## tetragonal PdPtS2 in I4122
HSE06 results
volume: 19 Å³ per atom

## CsAlO2 in P2/m, (10-1) surface
r²SCAN results
ionization energy: 3.0 eV